Simulation summary

Compound & Space group & Case & Functional & Result \\
\hline
trigonal NbWS$_3$Se & P3m1, #156 & bromine substitutional on sulfur (Br$_{S}$) (site 3 of 3), 16.7% Br & PBE+D3(BJ) & lattice constant a 3.265 Å; lattice constant c 12.20 Å; mean distance from the doped site to its 3 nearest neighbours 2.664 Å; change in volume per atom 1.036 % \\
W2S3Se & P-6m2 & Cl substituting for Se, 25% Cl & PBE+D3(BJ) & lattice constant a 3.171 Å; lattice constant c 24.70 Å; mean distance from the doped site to its 3 nearest neighbours 2.586 Å; change in volume per atom -0.347 % \\
hexagonal ordered Ta$_{0.25}$Nb$_{0.75}$N & P$\bar{6}$m2, #187 & oxygen substitutional on nitrogen (O$_{N}$) (next to 6 Nb), 25% O & PBEsol & lattice constant a 2.951 Å; lattice constant c 11.23 Å; mean distance from the doped site to its 6 nearest neighbours 2.269 Å; change in volume per atom 1.505 % \\
rhombohedral ordered Si$_{0.5}$Sn$_{0.5}$ & R$\bar{3}$m, #166 & aluminum substitutional on tin (Al$_{Sn}$), 7.14% Al & PBEsol & lattice constant a 4.133 Å; lattice constant c 21.28 Å; mean distance from the doped site to its 4 nearest neighbours 2.551 Å; change in volume per atom -1.690 % \\